Computed values

When an ultrathin sheet of Sn2S3Se (+2% in-plane biaxial strain) is calculated with LDA (remark: doubtful), the IP is 6.59 eV.
We ran r2SCAN+rVV10 on ReWTe4 in P-6m2 (under 3 GPa pressure) and found that its computed band gap is 0.00 eV.
When PbTaCSn in P3m1 (in the GeTaCSn lattice) is calculated with PBE, the computed band gap is 0.00 eV.
When NbTaS5 in P1 is calculated with MACE-MPA-0+D3(BJ) (machine-learned potential), the formation enthalpy is -0.76 eV atom⁻¹.